Simulation summary

Crystal, Symmetry, Theory, Atomic volume [A^3/atom]
Cr2ScAs2, P4/nmm, r2SCAN+rVV10, 17.4